{"compound": "amorphous mixed oxide of indium, gallium and zinc in the atomic proportions 2:1:1", "system": "99 O atoms, defect-free, quenched sample 3", "method": "DFT (r2SCAN)", "remark": "not checked against measurements; a learned potential made the glass", "mean initial-state O 1s binding-energy shift (of the 5 bonded to 1 In, 1 Ga and 2 Zn, relative to the mean of all) [eV]": 0.13}
{"compound": "α-cristobalite SiO2(101) with 4.9 single Si-OH groups per nm²", "system": "reaction La-O-H* + Hf(NMe2)4 → La-O-Hf(NMe2)3* + HNMe2 (next cycle's ligand exchange; following O-H* + LaCp3 → O-La(C5H5)2* + CpH and then O-La(C5H5)2* + H2O → O-La(C5H5)(OH)* + CpH and then O-La(C5H5)(OH)* + H2O → O-La(OH)2* + CpH; the grafted La is bonded to two O and two OH of the surface), 1.63 nm² cell", "method": "RPBE//r2SCAN+rVV10", "remark": "not checked against measurements; other bonds change too", "adsorption energy before reaction (negative if bound) [eV]": -0.35}